DFT results

Task: estimate the optB88-vdW result for neutral V_Ge in Sr2Pd3Ge [R-3m, No. 166] (24-atom cell).
Answer: density of states within about 0.4 eV of the Fermi level 0.417 states/eV per atom

Task: estimate the r2SCAN+SOC result for Ca2LaIn9 [P4/mmm].
Answer: density of states within about 0.4 eV of the Fermi level 0.473 states/eV per atom

Q: What does DFT-HSE06 give for La2IrIn8 [P4/mmm]?
A: The density of states within about 0.4 eV of the Fermi level is 0.335 states/eV per atom.

Task: estimate the rMS-RPBEl result for Mg3Hf2 [R-3m, No. 166].
Answer: density of states within about 0.4 eV of the Fermi level 0.635 states/eV per atom